Computed values

Compound; Space group; Case; Method; Remark; Result
α-quartz silicon dioxide; No. 154; Al substitutional on Si neighboring interstitial Na (Al_Si–Na_i), energetically preferred configuration in each charge state; hybrid DFT (HSE06); "the supercell may bias an open shell's anisotropy; not checked against measurements"; "hydrostatic strain-induced shift in formation energy for charge state q = +1 at ΔV/V = -1.5%, with E_F at the valence band maximum 76 meV; hydrostatic strain-induced shift in formation energy for charge state q = +1 at ΔV/V = +1.5%, with E_F at the valence band maximum -69 meV; ΔE_form (-2% biaxial strain, (001) plane, q = +1, E_F at VBM) 239 meV; ΔE_form (+2% biaxial strain, (001) plane, q = +1, E_F at VBM) -217 meV; ΔE_form (-1% strain, uniaxial stress ∥ [100], q = +1, E_F at VBM, most stable orientation) 4 meV; ΔE_form (+1% strain, uniaxial stress ∥ [100], q = +1, E_F at VBM, most stable orientation) -75 meV"
*Rh(CH2CHCH2)3 + *O → *Rh(CH2CHCH2)2 + *CH2CH(CH2)O on Rh(100); -; -; rev-vdW-DF2; "this method puts whole depositions too far uphill; a bond is so stretched that an adsorbate may be little more than its pieces"; ΔE_r (each adsorbed species calculated separately) -0.12 eV